At the PBE+D3 level, substitutional Cd on the Ag site in ZnAgMg2 (space group Fm-3m) (1 of 8 replaced) (remark: doubtful: it includes the strain energy of another functional's geometry) shows a ΔE_sub of 1.0 eV. At the DFT (r2SCAN) level, P substituting for O (next to 1 Ge, 1 Si and 1 Ti) in SnGeTiSiO8 (space group Imm2) (1 in 24) (remark: doubtful: it includes the strain energy of another functional's geometry) shows a ΔE_sub of 6.5 eV. At the DFT-PBEsol level, substitutional Mn on the Cu site in 3R-AlCuO2 (1 of 7 replaced) shows a ΔE_sub of 0.4 eV. At the r2SCAN+rVV10 level, Al substituting for Si in MgZnSiO4 (space group Imma) (1 in 8) (remark: doubtful: it includes the strain energy of another functional's geometry) shows a ΔE_sub of 0.5 eV. At the DFT-PBEsol level, substitutional Zn on the Cu site (site 1 of 3) in Hg2Cu10Sb4S13 (space group I-42m) (1 of 10 replaced) shows a ΔE_sub of -0.6 eV. According to PET-OMat-S (machine-learned potential), substitutional In on the Cd site in α-CdSO4 (space group Pmn2_1) (1 of 4 replaced) has a ΔE_sub of 0.7 eV. At the DFT-PBE level, substitutional As on the Te site in wurtzite CdTe (space group P6_3mc) (1 of 18 replaced) shows a ΔE_sub of 1.5 eV. At the BLYP level, In substituting for Si (site 2 of 3) in TaSiC2 (space group P3m1) (1 in 12) (remark: doubtful: it includes the strain energy of another functional's geometry) shows a ΔE_sub of 2.5 eV. At the DFT-PBE level, substitutional Ge on the Sn site in ordered Sn0.5Si0.5O2 (space group P2_1) (1 of 6 replaced) (remark: doubtful: it includes the strain energy of another functional's geometry) shows a ΔE_sub of -0.6 eV. According to DFT-PBEsol, substitutional In on the Ge site in Al2LaGe2 (space group P-3m1) (1 of 12 replaced) (remark: doubtful: it includes the strain energy of another functional's geometry) has a ΔE_sub of 1.0 eV. According to DFT-PBEsol, substitutional O on the N site in γ-Ge3N4 (1 of 16 replaced) has a ΔE_sub of -1.2 eV. According to DFT-PBE, F substituting for N (site 2 of 2) in TaNbN (space group P31m) (1 in 9) (remark: doubtful: it includes the strain energy of another functional's geometry) has a ΔE_sub of 2.7 eV.